With CCSD(T)//PBE0-D3(BJ), we obtain for the gas-phase reaction Bi(NHMe)3 → Bi(NHMe)2 + NHMe (remark: not checked against measurements) a ΔH_diss(298 K) of the bond of 219.7 kJ mol⁻¹.